Calculations on Nb$_3$Os$_2$CuSn$_3$ (Cc) with r2SCAN yield a bulk modulus of 162 GPa.
Calculations on a neutral Si vacancy in NaSiBO4 (I-4) with r2SCAN yield a net magnetic moment of the vacancy supercell relative to the pristine supercell of 0.00 μB.
Calculations on BaSeS (Cc) with r2SCAN+rVV10 yield a net magnetization of 0.00 μB/atom.
Calculations on alpha-HoSF with r2SCAN (remark: 4f moments left out) yield a net magnetization of 0.00 μB/atom.